We ran RPBE//rev-vdW-DF2 on Al(N(CH3)2)Cp adsorbed on Al-terminated D023-ZrAl3(110) (remark: the same calculation in rev-vdW-DF2 missed its lab check) and found that its E_form using solid Al and CH₄, NH₃ and H₂ gases as references is 7.70 eV.
We ran r2SCAN+rVV10//rev-vdW-DF2 on H adatom on Mo(321) precovered with 1.2 ethylbenzene molecules per nm² (1.67 nm² cell, PhEt: ethylbenzene) (remark: the same calculation in rev-vdW-DF2 missed its lab check on clean surfaces) and found that its reaction energy of formation from gaseous H₂ is -0.92 eV.
We ran r2SCAN on C at an interstitial site near the interface of nitrided SiO₂ on 4H-SiC(11-20) (0.9 Å into the 4H-SiC from interface 2, bonded to 1 C + 2 Si at charge +2, bonded to 4 Si at charge -2, Fermi level at the VBM of 4H-SiC, against graphite) (remark: one site in one model; the defect moves or rebonds away from this site; not checked against measurements) and found that its formation energy of the +1 charge state is 4.02 eV and its formation energy of the 0 charge state is 4.84 eV.
We ran r2SCAN+rVV10//rev-vdW-DF2 on CH2CH2I adsorbed on Ir(111) precovered with 2.5 Me-amd per nm² (1.61 nm² cell, Me-amd: N,N'-dimethylacetamidinate) (remark: the same calculation in rev-vdW-DF2 missed its lab check on clean surfaces) and found that its energy of formation from CH₄(g), HI(g) and H₂(g) is 0.89 eV.